Computed values

When trigonal GeSi₃ [P3m1] is calculated with MACE-MPA-0 (machine-learned potential), the ΔEf is 0.01 eV/atom.
We ran DFT (PBEsol) on orthorhombic SbVSe₄ [Imma] and found that its ΔEf is -0.42 eV/atom.